DFT results

| Crystal | Symmetry | Case | Method | E_surf [J m-2] |
|---|---|---|---|---|
| Sc2Te3 (010) surface | P2_1/m | 10.1-Å-thick slab | DFT (PBEsol) | 0.7 |
| Ba2Se3 (010) surface | P-1 | 19.6-Å-thick slab | DFT (PBEsol) | 0.5 |